DFT results

Q: What does PET-OMAD-S (machine-learned potential) give for Ti2MoWAg6Al6 (Fmmm)?
A: The formation energy per atom is 0.12 eV atom⁻¹.

Q: What does DFT-PBEsol give for orthorhombic Na2SnI2Cl2 (Cmmm, #65)?
A: The formation energy per atom is -1.29 eV atom⁻¹.

Task: estimate the GAM result for orthorhombic InGa3As2Sb2 (Cmm2, #35).
Answer: formation energy per atom -0.16 eV atom⁻¹

Q: What does MACE-MPA-0 (machine-learned potential) give for tetragonal Cu4CrFeSn2S8 (I-4m2, #119)?
A: The formation energy per atom is -0.33 eV atom⁻¹.